DFT results

r2SCAN+U run on Mn2FeCr3O8 (space group R-3m), at 600 K finished: frequency at which the normalised accumulated lattice thermal conductivity for 100 nm crystallites reaches 50% = 99 cm^-1, frequency at which the normalised accumulated lattice thermal conductivity for 100 nm crystallites reaches 90% = 266 cm^-1
r2SCAN run on BiZn2ScO6 (space group R3), at 600 K finished: frequency at which the normalised accumulated lattice thermal conductivity for 100 nm crystallites reaches 50% = 59 cm^-1, frequency at which the normalised accumulated lattice thermal conductivity for 100 nm crystallites reaches 90% = 245 cm^-1
r2SCAN run on BiZrO4 (space group P-1), at 600 K finished: frequency at which the normalised accumulated lattice thermal conductivity for 100 nm crystallites reaches 50% = 52 cm^-1, frequency at which the normalised accumulated lattice thermal conductivity for 100 nm crystallites reaches 90% = 313 cm^-1
r2SCAN run on LaGaOS2 (space group Pbcm), at 300 K finished: frequency at which the normalised accumulated lattice thermal conductivity for 100 nm crystallites reaches 50% = 69 cm^-1, frequency at which the normalised accumulated lattice thermal conductivity for 100 nm crystallites reaches 90% = 366 cm^-1
r2SCAN+rVV10 run on InAsSe (space group Pnma), at 600 K finished: frequency at which the normalised accumulated lattice thermal conductivity for 100 nm crystallites reaches 50% = 45 cm^-1, frequency at which the normalised accumulated lattice thermal conductivity for 100 nm crystallites reaches 90% = 95 cm^-1
r2SCAN run on beta-CaB4O7, at 300 K finished: frequency at which the normalised accumulated lattice thermal conductivity for 100 nm crystallites reaches 50% = 206 cm^-1, frequency at which the normalised accumulated lattice thermal conductivity for 100 nm crystallites reaches 90% = 600 cm^-1
r2SCAN+U run on Ca2MnZrO6 (space group P21/c), at 600 K finished: frequency at which the normalised accumulated lattice thermal conductivity for 100 nm crystallites reaches 50% = 97 cm^-1, frequency at which the normalised accumulated lattice thermal conductivity for 100 nm crystallites reaches 90% = 350 cm^-1
r2SCAN run on SrNbF7 (space group P21/m), at 300 K finished: frequency at which the normalised accumulated lattice thermal conductivity for 100 nm crystallites reaches 50% = 72 cm^-1, frequency at which the normalised accumulated lattice thermal conductivity for 100 nm crystallites reaches 90% = 473 cm^-1